| compound | symmetry | case | theory | remark | result | experimental value |
|---|---|---|---|---|---|---|
| δ-TaN | Fm-3m | - | r2SCAN | - | mean Fermi velocity 10.48 10⁵ m/s | - |
| AlBAsSb | R3m | - | r²SCAN+rVV10 | doubtful | mean Fermi velocity 10.33 10⁵ m/s | - |
| Ni | I4/mmm | pressurized to 8 GPa | LDA | - | mean Fermi velocity 3.261 10⁵ m/s; largest spin moment on one atom 0.590 μB | Ni (fcc, Fm-3m) at ambient pressure: ordered moment 0.6 μB (for Ni, 0 K, neutron diffraction) |
| CdMnO2 | R-3m | (0001) in-plane biaxial strain of +2.4%, no out-of-plane cell relaxation | AM05 | - | mean Fermi velocity 2.413 10⁵ m/s; largest spin moment on one atom 4.164 μB | - |
| CuIn | P-6m2 | - | LAK | doubtful | mean Fermi velocity 10.41 10⁵ m/s | - |
| Ru3Ir | Pmm2 | - | PBEsol | doubtful | mean Fermi velocity 5.519 10⁵ m/s | - |
| AuAg2In | P3m1 | +2.4% biaxial strain in the (11-20) plane | PBE | doubtful | mean Fermi velocity 9.918 10⁵ m/s; energy relative to the unstrained cell 2.531 meV/atom | - |
| Eu2HgCd | Fm-3m | on the lattice of Eu2HgIn | LDA | - | mean Fermi velocity 4.929 10⁵ m/s; largest spin moment on one atom 7.056 μB | - |